First-principles data

[r2SCAN molecular dynamics] aminated monoclinic HfO2(001), with 3.8 bridging NH2 and 3.8 bridging OH per nm², recoil ejection of H from the surface, kick along the outward normal to the H atom, which has 1 H-O bond to the surface and lies 1.39 Å below the highest atom, 1.06 nm² cell at 0 K (remark: not checked against measurements): threshold energy for recoil ejection = 5.85 eV, recoil-threshold to frozen-atom-removal energy ratio = 1.12